{"compound": "intermediate species in Si–O bond rupture through attack of HF2⁻ on Si(OH)3-OSi(OH)3 (a molecular model of SiO2) in aqueous medium", "system": "6 further explicit waters, etchant at 1 mol/L, associative path; at this point: adduct", "method": "ωB97M-V/SMD//B3LYP-D4", "Wiberg bond index of the Si–O bond to the leaving group": 0.56, "q_IAO(central Si) [e]": 1.91, "leaving O atom charge (IAO) [e]": -1.05, "Si–F Wiberg index for the newly created bond": 0.47}